First-principles data

| formula | system | functional | remark | result |
|---|---|---|---|---|
| a Si dangling bond (backed by three Si) with added NH2 near the interface of HfO2 on Si(001) | 0.6 Å into the Si from interface 1, the upper (001) face of Si against HfO2 | HISS | one site in one model; a nearby site is lower; a lower state of another sort isn't counted; the site was built around H, so may be tight; a lower structure may be missing; the passivant also bonds to other atoms; not checked against measurements | binding energy (positive if bound) relative to a free NH2 radical (Fermi level at the VBM of Si) 3.09 eV |
| a C dangling bond (backed by three Si) with added NH2 near the interface of SiO2 on the polar faces of 4H-SiC | 0.9 Å into the 4H-SiC from interface 2, the C face, (000-1), of 4H-SiC against SiO2 | HISS | one site in one model; the site was built around H, so may be tight; a lower structure may be missing; not checked against measurements | binding energy of NH$_2$ at the defect relative to a free NH$_2$ radical (positive if bound), same charge +1 before and after 3.70 eV; binding energy of NH$_2$ at the defect relative to a free NH$_2$ radical (positive if bound), same charge 0 before and after 2.81 eV; binding energy (positive if bound) relative to a free NH2 radical (Fermi level at the VBM of 4H-SiC) 3.61 eV; binding energy (positive if bound) relative to a free NH2 radical (Fermi level at mid-gap of 4H-SiC) 2.81 eV; binding energy (positive if bound) relative to a free NH2 radical (Fermi level at the CBM of 4H-SiC) 1.41 eV |
| Si dangling bond (backed by two Ge and one Si) with added NH2 near the interface of HfO2/SiO2 on Si0.75Ge0.25(001) strained to Si | 0.6 Å into the Si0.75Ge0.25 from interface 4, the lower (001) face of Si0.75Ge0.25 against SiO2 | HISS | one site in one model; the site was built around H, so may be tight; a lower structure may be missing; the passivant also bonds to other atoms; not checked against measurements | binding energy of NH$_2$ at the defect relative to a free NH$_2$ radical (positive if bound), same charge 0 before and after 3.25 eV; binding energy (positive if bound) relative to a free NH2 radical (Fermi level at the VBM of Si0.75Ge0.25) 3.25 eV; binding energy (positive if bound) relative to a free NH2 radical (Fermi level at mid-gap of Si0.75Ge0.25) 3.25 eV; binding energy (positive if bound) relative to a free NH2 radical (Fermi level at the CBM of Si0.75Ge0.25) 2.88 eV |